H-terminated Si(100)-(2×1), one H per dimer atom, with 3.4 HF per nm² adsorbed, removal of one surface atom as SiF2(g), cell area 1.18 nm² / HSE06//r2SCAN+rVV10 (remark: not checked against measurements; a rebuilt layer, which a real surface needn't reach; an upper bound) / removal energy (at the easiest site found, with any ligands taken from the surface): 1.89 eV